Crystal  Case  Method  Remark  Initial-state chemical shift of the O 1s binding energy from its mean in the defect-free film [eV]  Initial-state O 1s core-level binding energy shift relative to the same atom in the defect-free structure [eV]
glassy InGaZnO4  O atom (bonded to 3 Zn; to 1 In and 3 Zn without the defect; 3.65 Å from the defect) at an O vacancy (charge 0; the missing O was bonded to 1 In, 1 Ga and 2 Zn; nearest metals Ga at 1.8 Å, In at 2.3 Å, Zn at 2.5 Å, Zn at 2.5 Å and Zn at 3.2 Å)  DFT (r2SCAN)  not checked against measurements; a learned potential made the glass; with the core hole its sign may differ  -0.66  -0.57